Compound  Symmetry  System  Theory  Total energy per atom referenced to zero strain [meV per atom]  Average of the two in-plane principal stresses (tension taken as positive) [GPa]
Fe₂Ni  P3̄m1  -2.4% (0001) biaxial strain  CHGNet 0.3.0 (machine-learned potential)  8.762  -5.032